Simulation summary

InGaZnO4 with an amorphous structure, H atom (of a hydroxyl; nearest O at 1.013 and 1.51 Å; its O has Ga at 1.89 Å (which has 5 O), In at 2.08 Å (5 O)) at interstitial H (charge +1; as a hydroxyl; nearest metals Ga at 2.5 Å, In at 2.6 Å, In at 2.7 Å, In at 2.9 Å and Ga at 2.9 Å) by HSE06 on r2SCAN geometries (remark: such values missed their lab check, which had only other elements; a learned potential made the glass; includes a lasting rearrangement of the glass) -> ²H quadrupolar coupling constant (C_Q) 0.160 MHz, EFG tensor asymmetry 0.07